Calculated properties

Crystal  Symmetry  Case  experiment  Functional  Remark  Result
monoclinic Sr2CrNbO6  C2/m, no. 12  +2% uniaxial strain along [010]  -  r2SCAN  not the ground state  maximum site-projected spin moment 2.484 Bohr magnetons; strain energy 3.937 meV atom⁻¹; uniaxial stress σ (positive in tension) 5.143 GPa
wurtzite MgSe  P63mc, no. 186  -  -  PBEsol  -  low-frequency dielectric constant 7.3
tetragonal TiIrRhIn  I-4m2, no. 119  -0.5% biaxial strain in the (001) plane  -  r2SCAN  -  electronic DOS in a window of about ±0.2 eV centered on the Fermi energy 0.285 states/eV per atom; mean Fermi velocity ⟨vF⟩ 6.663 10⁵ m/s; strain energy 0.762 meV atom⁻¹; average in-plane stress (σxx + σyy)/2 (tensile > 0) -1.401 GPa
hexagonal Sc3AlO  P63/mmc, no. 194  -  -  rev-vdW-DF2  -  V/N 16.9 Å³ per atom
trigonal Se  P3121, no. 152  +1.5% biaxial strain in the (0001) plane  unstrained Se (P3121): band gap 1.8 eV (0 K)  HLE16  -  calculated Eg 1.32 eV
SnSTe  P63mc  +2% uniaxial strain along [1-100], other dimensions held  -  rVV10  without LO-TO splitting  highest Γ-point phonon frequency 242 cm^-1
Au2InGaTe4  I-42m  -  -  MACE-MPA-0 (machine-learned potential)  -  frequency of the lowest Γ-point optical mode (negative values denote imaginary frequencies) 26.44 cm^-1
tetragonal MoS3  P4/ncc, no. 130  -  -  rVV10  -  largest normal-mode wavenumber at the simulation cell's Brillouin-zone center 532.3 cm^-1
rhombohedral PdSnTe2  R-3m, no. 166  -  -  PBEsol  -  V/N 24.8 Å³ per atom
cubic Rh2ZnAl  Fm-3m, no. 225  -  -  LDA  -  electronic DOS in a window of about ±0.2 eV centered on the Fermi energy 0.265 states/eV per atom; mean Fermi velocity ⟨vF⟩ 8.138 10⁵ m/s
orthorhombic Ta2O5  Pmmn, no. 59  -2% biaxial strain in the (001) plane  -  PET-OMat-S (machine-learned potential)  -  strain energy 16.84 meV atom⁻¹; average in-plane stress (σxx + σyy)/2 (tensile > 0) -9.488 GPa
MgSn3S2Se2  R3m  -  -  HSEsol  -  calculated Eg 0.00 eV
trigonal CsGaSbH  P3m1, no. 156  -  -  WC  -  V/N 27.6 Å³ per atom
tetragonal K2PtCl4  P4/mmm, no. 123  -  -  PET-OMAD-S (machine-learned potential)  -  bulk modulus B0 14 GPa
monoclinic InZn  C2/m, no. 12  -  -  mBEEF  -  electronic DOS in a window of about ±0.2 eV centered on the Fermi energy 0.324 states/eV per atom; mean Fermi velocity ⟨vF⟩ 14.09 10⁵ m/s
rhombohedral KRhSe2  R3m, no. 160  -1.5% biaxial strain in the (0001) plane  -  HSE06  -  strain along the (0001) plane normal 1.200 %
rhombohedral YNiAuZn  R3m, no. 160  +1.5% biaxial strain in the (0001) plane  -  PBEsol  -  frequency of the lowest Γ-point optical mode (negative values denote imaginary frequencies) 86.89 cm^-1
orthorhombic perovskite SrZrO3  Pnma, no. 62  +2.25% shear strain between [010] and [100]  -  PBEsol  -  strain energy 1.953 meV atom⁻¹; shear stress τ 2.035 GPa
W3TiSi8  P4/mmm  -  -  PBEsol+DMFT  -  calculated Eg 0.00 eV
trigonal B4N2PAs  P3m1, no. 156  +2.25% shear strain between [11-20] and [0001]  -  r2SCAN  without LO-TO splitting  highest Γ-point phonon frequency 1003 cm^-1
tetragonal Ir2Ni4In2BC  I4/mmm, no. 139  -  -  PBEsol+DMFT  -  largest persistent d-electron local moment in the paramagnet 0.066 Bohr magnetons; largest instantaneous d-electron local moment 1.005 Bohr magnetons; quasiparticle mass enhancement 1.211
CaMg2Cd2  I4/mmm  on the lattice of CaMg2Zn2  -  r2SCAN  -  mean NN distance 2.805 Å; average distance from the Cd site to its first coordination shell 2.612 Å
monoclinic ordered Ba0.5Sr1.5MgAs0.5P1.5  Cm, no. 8  -  -  PBEsol  -  V/N 27.5 Å³ per atom
AgLiHgSiSe4  I-4  -  -  HSE06  -  frequency of the lowest Γ-point optical mode (negative values denote imaginary frequencies) 31.54 cm^-1